We ran DFT-HSE06 on a Cl-on-P substitution (Cl_P) in indium phosphide (InP) (energetically preferred configuration in each charge state) and found that its formation enthalpy change ΔHf of the defect (q = +2, EF = E_VBM) at -1.5% hydrostatic volumetric strain is 103 meV, its formation enthalpy change ΔHf of the defect (q = +2, EF = E_VBM) at +1.5% hydrostatic volumetric strain is -103 meV, its E_form(ε_biax = -2%) − E_form(ε_biax = 0), (001) plane, q = +2, EF = EV is 260 meV, its E_form(ε_biax = +2%) − E_form(ε_biax = 0), (001) plane, q = +2, EF = EV is 111 meV, its ΔE^f (q = +2, EF = Ev, σ ∥ [110], ε = -1%) is 132 meV and its ΔE^f (q = +2, EF = Ev, σ ∥ [110], ε = +1%) is 31 meV.

When a H interstitial (H_i) in bixbyite scandium oxide (energetically preferred configuration in each charge state) is calculated with DFT-HSE06 (remark: not checked against measurements), the formation enthalpy change ΔHf of the defect (q = -1, EF = E_VBM) at -1.5% hydrostatic volumetric strain is 63 meV, the formation enthalpy change ΔHf of the defect (q = -1, EF = E_VBM) at +1.5% hydrostatic volumetric strain is -63 meV, the change in defect formation energy at -2% biaxial strain in the (001) plane, most favorable orientation, charge state -1, Fermi level at the VBM is 47 meV, the change in defect formation energy at +2% biaxial strain in the (001) plane, most favorable orientation, charge state -1, Fermi level at the VBM is -167 meV, the change in defect formation energy at -1% strain under uniaxial stress along [110] for charge state -1, most favorable orientation, Fermi level at the VBM is -7 meV and the change in defect formation energy at +1% strain under uniaxial stress along [110] for charge state -1, most favorable orientation, Fermi level at the VBM is -45 meV.

When interstitial F next to interstitial O in diamond-cubic Ge (Fd-3m) (in its lowest form at each charge) is calculated with DFT-HSE06, the formation enthalpy change ΔHf of the defect (q = +1, EF = E_VBM) at -1.5% hydrostatic volumetric strain is 177 meV, the formation enthalpy change ΔHf of the defect (q = +1, EF = E_VBM) at +1.5% hydrostatic volumetric strain is -174 meV, the change in defect formation energy at -2% biaxial strain in the (001) plane, most favorable orientation, charge state +1, Fermi level at the VBM is 383 meV, the change in defect formation energy at +2% biaxial strain in the (001) plane, most favorable orientation, charge state +1, Fermi level at the VBM is -141 meV, the change in defect formation energy at -1% strain under uniaxial stress along [110] for charge state +1, most favorable orientation, Fermi level at the VBM is 97 meV and the change in defect formation energy at +1% strain under uniaxial stress along [110] for charge state +1, most favorable orientation, Fermi level at the VBM is -69 meV.

We ran DFT-HSE06 on a Rh-on-Zr substitution (Rh_Zr) in monoclinic zirconia (energetically preferred configuration in each charge state) (remark: not checked against measurements) and found that its formation enthalpy change ΔHf of the defect (q = -1, EF = E_VBM) at -1.5% hydrostatic volumetric strain is -8 meV, its formation enthalpy change ΔHf of the defect (q = -1, EF = E_VBM) at +1.5% hydrostatic volumetric strain is 32 meV, its E_form(ε_biax = -2%) − E_form(ε_biax = 0), (001) plane, q = -1, EF = EV is -45 meV, its E_form(ε_biax = +2%) − E_form(ε_biax = 0), (001) plane, q = -1, EF = EV is 80 meV, its ΔE^f (q = -1, EF = Ev, σ ∥ [100], ε = -1%) is 37 meV and its ΔE^f (q = -1, EF = Ev, σ ∥ [100], ε = +1%) is -33 meV.

When S on N's site in wurtzite GaN (P63mc) (in its lowest form at each charge) is calculated with DFT-HSE06 (remark: not checked against measurements), the formation enthalpy change ΔHf of the defect (q = +1, EF = E_VBM) at -1.5% hydrostatic volumetric strain is 240 meV, the formation enthalpy change ΔHf of the defect (q = +1, EF = E_VBM) at +1.5% hydrostatic volumetric strain is -233 meV, the E_form(ε_biax = -2%) − E_form(ε_biax = 0), (001) plane, q = +1, EF = EV is 548 meV, the E_form(ε_biax = +2%) − E_form(ε_biax = 0), (001) plane, q = +1, EF = EV is -380 meV, the ΔE^f (q = +1, EF = Ev, σ ∥ [100], ε = -1%) is 128 meV and the ΔE^f (q = +1, EF = Ev, σ ∥ [100], ε = +1%) is -54 meV.

When Sn on Ti's site in alpha-Ti (P63/mmc) is calculated with DFT-PBEsol (remark: this method missed its lab check), the formation energy relative to the unstrained crystal at -1.5% hydrostatic volume strain is 42 meV, the formation energy relative to the unstrained crystal at +1.5% hydrostatic volume strain is -39 meV, the ΔEf at -2% biaxial strain in the (001) plane is 24 meV, the ΔEf at +2% biaxial strain in the (001) plane is 8 meV, the formation energy relative to the unstrained crystal at -1% strain under [100] uniaxial stress is 0 meV and the formation energy relative to the unstrained crystal at +1% strain under [100] uniaxial stress is 0 meV.

We ran DFT-HSE06 on a N–Si defect pair (N_C–Si_C) in cubic carbon (C) (Fd-3m, cubic) (energetically preferred configuration in each charge state) and found that its formation enthalpy change ΔHf of the defect (q = -1, EF = E_VBM) at -1.5% hydrostatic volumetric strain is 460 meV, its formation enthalpy change ΔHf of the defect (q = -1, EF = E_VBM) at +1.5% hydrostatic volumetric strain is -453 meV, its change in defect formation energy at -2% biaxial strain in the (001) plane, most favorable orientation, charge state -1, Fermi level at the VBM is 357 meV, its change in defect formation energy at +2% biaxial strain in the (001) plane, most favorable orientation, charge state -1, Fermi level at the VBM is -1569 meV, its change in defect formation energy at -1% strain under uniaxial stress along [110] for charge state -1, most favorable orientation, Fermi level at the VBM is 15 meV and its change in defect formation energy at +1% strain under uniaxial stress along [110] for charge state -1, most favorable orientation, Fermi level at the VBM is -522 meV.

When a Re-on-Si substitution (Re_Si) in beta-silicon nitride (P6_3/m, hexagonal) (energetically preferred configuration in each charge state) is calculated with DFT-HSE06 (remark: not checked against measurements), the formation enthalpy change ΔHf of the defect (q = -1, EF = E_VBM) at -1.5% hydrostatic volumetric strain is 201 meV, the formation enthalpy change ΔHf of the defect (q = -1, EF = E_VBM) at +1.5% hydrostatic volumetric strain is -201 meV, the E_form(ε_biax = -2%) − E_form(ε_biax = 0), (001) plane, q = -1, EF = EV is 276 meV, the E_form(ε_biax = +2%) − E_form(ε_biax = 0), (001) plane, q = -1, EF = EV is -323 meV, the change in defect formation energy at -1% strain under uniaxial stress along [100] for charge state -1, most favorable orientation, Fermi level at the VBM is -4 meV and the change in defect formation energy at +1% strain under uniaxial stress along [100] for charge state -1, most favorable orientation, Fermi level at the VBM is -128 meV.

When N on O's site in HfO2 (Pca21) (in its lowest form at each charge) is calculated with DFT-HSE06 (remark: not checked against measurements), the formation enthalpy change ΔHf of the defect (q = +1, EF = E_VBM) at -1.5% hydrostatic volumetric strain is 96 meV, the formation enthalpy change ΔHf of the defect (q = +1, EF = E_VBM) at +1.5% hydrostatic volumetric strain is -100 meV, the E_form(ε_biax = -2%) − E_form(ε_biax = 0), (001) plane, q = +1, EF = EV is 108 meV, the E_form(ε_biax = +2%) − E_form(ε_biax = 0), (001) plane, q = +1, EF = EV is -111 meV, the ΔE^f (q = +1, EF = Ev, σ ∥ [100], ε = -1%) is -23 meV and the ΔE^f (q = +1, EF = Ev, σ ∥ [100], ε = +1%) is 18 meV.

When an O self-interstitial (O_i) in cubic yttrium oxide (Ia-3, cubic) (energetically preferred configuration in each charge state) is calculated with DFT-HSE06 (remark: not checked against measurements), the formation enthalpy change ΔHf of the defect (q = -2, EF = E_VBM) at -1.5% hydrostatic volumetric strain is 158 meV, the formation enthalpy change ΔHf of the defect (q = -2, EF = E_VBM) at +1.5% hydrostatic volumetric strain is -156 meV, the change in defect formation energy at -2% biaxial strain in the (001) plane, most favorable orientation, charge state -2, Fermi level at the VBM is 177 meV, the change in defect formation energy at +2% biaxial strain in the (001) plane, most favorable orientation, charge state -2, Fermi level at the VBM is -297 meV, the change in defect formation energy at -1% strain under uniaxial stress along [110] for charge state -2, most favorable orientation, Fermi level at the VBM is 20 meV and the change in defect formation energy at +1% strain under uniaxial stress along [110] for charge state -2, most favorable orientation, Fermi level at the VBM is -71 meV.

We ran DFT-HSE06 on a Co-on-Si substitution (Co_Si) in orthorhombic disilicon dinitride oxide (Si2N2O) (Cmc2_1, orthorhombic) (energetically preferred configuration in each charge state) (remark: the supercell may bias an open shell's anisotropy; not checked against measurements) and found that its formation enthalpy change ΔHf of the defect (q = -2, EF = E_VBM) at -1.5% hydrostatic volumetric strain is 195 meV, its formation enthalpy change ΔHf of the defect (q = -2, EF = E_VBM) at +1.5% hydrostatic volumetric strain is -199 meV, its E_form(ε_biax = -2%) − E_form(ε_biax = 0), (001) plane, q = -2, EF = EV is 459 meV, its E_form(ε_biax = +2%) − E_form(ε_biax = 0), (001) plane, q = -2, EF = EV is -510 meV, its ΔE^f (q = -2, EF = Ev, σ ∥ [100], ε = -1%) is 122 meV and its ΔE^f (q = -2, EF = Ev, σ ∥ [100], ε = +1%) is -136 meV.

We ran DFT-HSE06 on an As–C defect pair (As_Si–C_i) in silicon (Si) (energetically preferred configuration in each charge state) and found that its formation enthalpy change ΔHf of the defect (q = +1, EF = E_VBM) at -1.5% hydrostatic volumetric strain is 92 meV, its formation enthalpy change ΔHf of the defect (q = +1, EF = E_VBM) at +1.5% hydrostatic volumetric strain is -90 meV, its change in defect formation energy at -2% biaxial strain in the (001) plane, most favorable orientation, charge state +1, Fermi level at the VBM is -128 meV, its change in defect formation energy at +2% biaxial strain in the (001) plane, most favorable orientation, charge state +1, Fermi level at the VBM is -242 meV, its change in defect formation energy at -1% strain under uniaxial stress along [110] for charge state +1, most favorable orientation, Fermi level at the VBM is -28 meV and its change in defect formation energy at +1% strain under uniaxial stress along [110] for charge state +1, most favorable orientation, Fermi level at the VBM is -60 meV.

We ran DFT-HSE06 on S on O's site in β-Ga2O3 (C2/m) (in its lowest form at each charge) (remark: not checked against measurements) and found that its formation energy change ΔE_form of the defect in charge state 0 for a -1.5% hydrostatic change in cell volume is 191 meV, its formation energy change ΔE_form of the defect in charge state 0 for a +1.5% hydrostatic change in cell volume is -185 meV, its formation energy at -2% (001) biaxial strain relative to the unstrained crystal, q = 0 is 237 meV, its formation energy at +2% (001) biaxial strain relative to the unstrained crystal, q = 0 is -221 meV, its formation energy change ΔE_form of the defect in charge state 0 (uniaxial stress ∥ [100], -1% strain) is 5 meV and its formation energy change ΔE_form of the defect in charge state 0 (uniaxial stress ∥ [100], +1% strain) is -5 meV.

When an As-on-Si substitution (As_Si) in B20 cobalt monosilicide (P2_13, cubic) is calculated with DFT-PBEsol (remark: a doubtful electronic state; not checked against measurements), the formation energy relative to the unstrained crystal at -1.5% hydrostatic volume strain is 66 meV, the formation energy relative to the unstrained crystal at +1.5% hydrostatic volume strain is -63 meV, the ΔEf at -2% biaxial strain in the (001) plane is 106 meV, the ΔEf at +2% biaxial strain in the (001) plane is -104 meV, the formation energy relative to the unstrained crystal at -1% strain under [100] uniaxial stress is 19 meV and the formation energy relative to the unstrained crystal at +1% strain under [100] uniaxial stress is -19 meV.

We ran DFT-HSE06 on a Si-on-N substitution (Si_N) in aluminum nitride (AlN) (energetically preferred configuration in each charge state) (remark: not checked against measurements) and found that its formation enthalpy change ΔHf of the defect (q = -1, EF = E_VBM) at -1.5% hydrostatic volumetric strain is 392 meV, its formation enthalpy change ΔHf of the defect (q = -1, EF = E_VBM) at +1.5% hydrostatic volumetric strain is -387 meV, its E_form(ε_biax = -2%) − E_form(ε_biax = 0), (001) plane, q = -1, EF = EV is 957 meV, its E_form(ε_biax = +2%) − E_form(ε_biax = 0), (001) plane, q = -1, EF = EV is -990 meV, its change in defect formation energy at -1% strain under uniaxial stress along [100] for charge state -1, most favorable orientation, Fermi level at the VBM is 173 meV and its change in defect formation energy at +1% strain under uniaxial stress along [100] for charge state -1, most favorable orientation, Fermi level at the VBM is -181 meV.

When an O–vacancy defect pair (O_C–V_C) in 3C-silicon carbide (F-43m, cubic) (energetically preferred configuration in each charge state) is calculated with DFT-HSE06 (remark: not checked against measurements), the formation enthalpy change ΔHf of the defect (q = +2, EF = E_VBM) at -1.5% hydrostatic volumetric strain is -48 meV, the formation enthalpy change ΔHf of the defect (q = +2, EF = E_VBM) at +1.5% hydrostatic volumetric strain is 34 meV, the change in defect formation energy at -2% biaxial strain in the (001) plane, most favorable orientation, charge state +2, Fermi level at the VBM is -52 meV, the change in defect formation energy at +2% biaxial strain in the (001) plane, most favorable orientation, charge state +2, Fermi level at the VBM is 272 meV, the change in defect formation energy at -1% strain under uniaxial stress along [110] for charge state +2, most favorable orientation, Fermi level at the VBM is -20 meV and the change in defect formation energy at +1% strain under uniaxial stress along [110] for charge state +2, most favorable orientation, Fermi level at the VBM is -58 meV.